Calculated properties

the reaction cyclo[CH2CHCHCHCHCH]* → C6H6* + H* on Ru/Si-terminated CsCl-type RuSi(110) was studied in optB88-vdW//rev-vdW-DF2 (remark: the same calculation in rev-vdW-DF2 missed its lab check), where its transition-state energy relative to the adsorbed reactant equals 0.76 eV.
Within RPBE//rev-vdW-DF2, SiHCl2_ads → SiCl2_ads + H_ads on silicon-terminated Mo5Si3(110) is found to have a transition-state energy relative to the adsorbed reactant of 0.75 eV.
Within rev-vdW-DF2, the reaction NH3* → NH2* + H* on Ru(0001) precovered with 5.9 NH per nm² (1.02 nm² cell) (remark: this method missed its lab check on clean surfaces' barriers) is found to have a transition-state energy relative to the adsorbed reactant of 1.17 eV and a change in apparent activation energy relative to the clean surface, both measured from the gas phase of 0.21 eV.
the reaction RhH(PF3)3* → Rh(PF3)3* + H* on Rh(111) was studied in r²SCAN+rVV10//rev-vdW-DF2 (remark: the same calculation in rev-vdW-DF2 missed its lab check; the slab's lower magnetic state isn't used), where its transition-state energy relative to the adsorbed reactant equals 0.00 eV.
Within rev-vdW-DF2, the reaction SiI3OCH(CH3)2* → CH3CH(CH3)O* + SiI3* on Si-terminated C54-TiSi2(111) (remark: this method missed its lab check; only an estimate, as no saddle converged) is found to have a transition-state energy relative to the adsorbed reactant of 0.59 eV and a saddle-point energy with respect to the gaseous reactant of -0.25 eV.
SiCl2F_ads → SiClF_ads + Cl_ads on silicon-terminated Mo3Si(110) was studied in rev-vdW-DF2 (remark: this method missed its lab check), where its transition-state energy relative to the adsorbed reactant equals 0.36 eV.
the reaction NiO(CH2CHCH2)* → Ni(CH2CHCH2)* + O* on Ni(111) was studied in optB88-vdW//rev-vdW-DF2 (remark: the same calculation in rev-vdW-DF2 missed its lab check; the saddle has no imaginary mode on a rigid slab), where its transition-state energy relative to the adsorbed reactant equals 0.38 eV.
Within r²SCAN+rVV10//rev-vdW-DF2, the reaction AlH(CH3)F* → AlH(CH3)* + F* on Al/Ir-terminated IrAl(110) (remark: the same calculation in rev-vdW-DF2 missed its lab check; a bond is so stretched that an adsorbate may be little more than its pieces; the saddle has no imaginary mode on a rigid slab) is found to have a transition-state energy relative to the adsorbed reactant of 1.08 eV.
Within optB88-vdW//rev-vdW-DF2, the bond-breaking step that turns adsorbed CH3C(N)NH into adsorbed CH3C(N)N plus hydrogen adatom on Al/Co-terminated CoAl(110) (remark: the same calculation in rev-vdW-DF2 missed its lab check) is found to have a transition-state energy relative to the adsorbed reactant of 0.96 eV.
Within RPBE//rev-vdW-DF2, the reaction CO* → C* + O* on Al-terminated θ-CuAl2(001) is found to have a transition-state energy relative to the adsorbed reactant of 0.49 eV and a saddle-point energy with respect to the gaseous reactant of 0.28 eV.
the PtSi(011) surface reaction SiCl3OC(CH3)(CHC(CH3)(O)) → SiCl2OC(CH3)(CHC(CH3)(O)) + Cl (all species adsorbed, Si termination, axes b < a < c) was studied in r²SCAN+rVV10//rev-vdW-DF2 (remark: the same calculation in rev-vdW-DF2 missed its lab check; a lower, chelated state may have been missed), where its transition-state energy relative to the adsorbed reactant equals 0.96 eV.
the reaction SiF2* → SiF* + F* on Ni/Si-terminated NiSi(010) (axes b < a < c) was studied in RPBE//rev-vdW-DF2, where its transition-state energy relative to the adsorbed reactant equals 0.30 eV and its saddle-point energy with respect to the gaseous reactant equals -1.46 eV.
the reaction Al(Me-amd)(CH3)* → Al(CH3)* + Me-amd* on Al/Rh-terminated RhAl(110) (Me-amd: N,N'-dimethylacetamidinate) was studied in RPBE//rev-vdW-DF2, where its transition-state energy relative to the adsorbed reactant equals 0.55 eV.
Within r²SCAN+rVV10//rev-vdW-DF2, the reaction H2* → 2 H* on Si-terminated CoSi2(111) precovered with 13.5 Si per nm² (cell cross-section 1.12 nm^2) (remark: the same calculation in rev-vdW-DF2 missed its lab check on clean surfaces' barriers; the saddle has no imaginary mode on a rigid slab) is found to have a transition-state energy relative to the adsorbed reactant of 0.58 eV, a reverse activation barrier from the separately adsorbed products of 1.55 eV and a saddle-point energy with respect to the gaseous reactant of 0.51 eV.
Within RPBE//rev-vdW-DF2, *NBN → *BN + *N over Mo(110) is found to have a transition-state energy relative to the adsorbed reactant of 0.96 eV.
Within RPBE//rev-vdW-DF2, CH2OH* → CH2* + OH* on Co/Si-terminated CoSi(100) is found to have a transition-state energy relative to the adsorbed reactant of 0.18 eV.